We ran r2SCAN+rVV10 on EtOH adsorbed on Si(100)-(2×1), with one Cl on each dimer atom (adsorbed without dissociation, 0.85/nm²) and found that its shortest adsorbate-surface H(ads)···Cl(surf) contact (non-bonded) is 2.85 Å.